MnRhIrO₆ (#163) was studied in r2SCAN+U, where its dNN(Ir–O) equals 1.95 angstrom, its dNN(Rh–O) equals 1.98 angstrom and its dNN(Mn–O) equals 2.06 angstrom.